Computed values

Formula; Space group; Case; Theory; Remark; Substitution energy E_sub [eV]
antifluorite Mg2Si; -; calcium-on-magnesium substitution (CaMg), 1/16 substitution; PBEsol; -; -0.28
La2NiGeO6; C2/m; silicon-on-germanium substitution (SiGe), 1/4 substitution; r²SCAN+rVV10; "not the ground state; doubtful: it includes the strain energy of another functional's geometry"; -3.08
Hf2PtS3Se3; -; phosphorus-on-selenium substitution (PSe) (site 1 of 3) in a sheet, 1/9 substitution; HSE06; doubtful: it includes the strain energy of another functional's geometry; 2.23
Ru2Si; Pnma; Ni substituting for Si, 1 in 8; PET-OMat-S (machine-learned potential); -; 2.00
VMo2TaS8; Pmm2; In substituting for Mo (site 2 of 2), 1 in 4; LDA; doubtful: it includes the strain energy of another functional's geometry; 4.70
LaCuHf2N4 (lanthanum copper hafnium nitride); Cmcm; yttrium-on-lanthanum substitution (YLa), 1/6 substitution; r²SCAN+D3(BJ)-ATM; -; -0.01
Ag3SiF7; Cm; Sb substituting for Si, 1 in 4; r²SCAN; doubtful: it includes the strain energy of another functional's geometry; 5.47
Sr2Zn2P3 (strontium zinc phosphide); P-1; arsenic-on-phosphorus substitution (AsP) (4-fold site), 1/12 substitution; r²SCAN+rVV10; doubtful: it includes the strain energy of another functional's geometry; 0.08
ZnV2O4 (zinc vanadium oxide); I41/amd; selenium-on-zinc substitution (Se_Zn), 1/4 substitution; HSE06; "not the ground state; doubtful: it includes the strain energy of another functional's geometry"; 6.42
B2 NiAl; -; iridium-on-nickel substitution (IrNi), 1/16 substitution; SOGGA; -; -0.35
intermetallic Ta3WIr4; Pmmm; palladium-on-iridium substitution (PdIr) (next to 4 Ir, 6 Ta and 2 W), 1/16 substitution; PBEsol; -; 0.48
intermetallic HfPtGa; P-62c; indium-on-gallium substitution (InGa), 1/12 substitution; HSE06; -; 0.63
1T-PtSe2; P-3m1; beryllium-on-platinum substitution (BePt), 1/9 substitution; r²SCAN+D3(BJ); -; 0.76
wurtzite InP; P63mc; arsenic-on-phosphorus substitution (AsP), 1/18 substitution; AM05; doubtful: it includes the strain energy of another functional's geometry; 0.04
intermetallic Sc2Ni; Fd-3m; cobalt-on-nickel substitution (CoNi), 1/8 substitution; r²SCAN; -; 0.58
MgHg2Te3; Imm2; Be substituting for Mg, 1 in 5; BEEF-vdW; doubtful: it includes the strain energy of another functional's geometry; 1.33
Na2SrO2; P-3m1; Ba substituting for Sr, 1 in 6; r²SCAN+D3(BJ); -; 0.54
Al6C3N2; R-3m; fluorine-on-nitrogen substitution (FN), 1/8 substitution; PBEsol; -; 0.13
AgAlSe2O8; C2/m; tantalum-on-selenium substitution (TaSe), 1/8 substitution; PBEsol; -; -6.06
Y3Ir2Pd; C2/m; Ni substituting for Pd, 1 in 4; TM; doubtful: it includes the strain energy of another functional's geometry; 1.06
BeZnS2 (beryllium zinc sulfide); Pna21; aluminum-on-zinc substitution (AlZn), 1/8 substitution; HSE06; -; 2.02
Nb4VRu; P4/mmm; Cu substituting for Ru, 1 in 4; r²SCAN+SOC; -; 1.73
Ti2Fe3Sb2; R3m; As substituting for Sb (13-fold site), 1 in 8; r²SCAN; -; -0.43
In3PAs2; P21; Ge substituting for In (site 2 of 3), 1 in 12; PET-MAD-S 1.6+D3(BJ) (machine-learned potential); -; 1.05
intermetallic Pt7In; Fm-3m; mercury-on-indium substitution (HgIn), 1/4 substitution; PET-OMAD-S (machine-learned potential); -; 1.40
C15 YCo2; -; hafnium-on-yttrium substitution (HfY), 1/8 substitution; SOGGA11; -; -0.27
Si7C2Ge5; C2; gallium-on-silicon substitution (GaSi) (site 4 of 4), 1/21 substitution; r²SCAN; -; 0.38
CaPtGa5; P4/mmm; Zn substituting for Ga (12-fold site), 1 in 20; HSE06; doubtful: it includes the strain energy of another functional's geometry; 0.18
BiRhF6 (bismuth rhodium fluoride); R-3; antimony-on-bismuth substitution (SbBi), 1/4 substitution; PET-OMat-S (machine-learned potential); -; 0.55
Sb2Se3; P21/m; bromine-on-selenium substitution (BrSe) (site 3 of 3), 1/24 substitution; rSCAN; doubtful: it includes the strain energy of another functional's geometry; -0.49
BaAs2O6; C2/c; tin-on-arsenic substitution (SnAs) (6-fold site), 1/8 substitution; r²SCAN+D3(BJ); -; 0.84
ReSTe; F-43m; cadmium-on-rhenium substitution (CdRe), 1/16 substitution; PET-OMAD-S (machine-learned potential); -; 1.89